formula  functional  remark  thermodynamic threshold (T = 0 K) [eV]
dissociative electron capture by gaseous SbO2Br to give SbO2 + Br⁻  ωB97M-V//ωB97X-D3(BJ)  not checked against measurements  -1.40